Within r²SCAN, BaPtZnIn in R3m (+1.5% uniaxial strain along [0001], other dimensions held) is found to have a mean distance to the closest neighbouring atom of 2.891 angstrom, a smallest first-neighbour distance of platinum of 2.602 angstrom and a first-shell Pt bond distance (max.) of 2.829 angstrom.
Within HSE12, Sr₂BiCl in R3̄m is found to have an electron effective mass of 0.22 m_e.
Within WC, CaCu in Cmcm is found to have a mean density of states in a window of roughly ±0.2 eV centred on E_F of 0.538 states/eV per atom and an average Fermi velocity of 5.553 10⁵ m/s.
NiSiGe in F4̄3m was studied in GGA-PBEsol, where its incompressibility equals 139 GPa.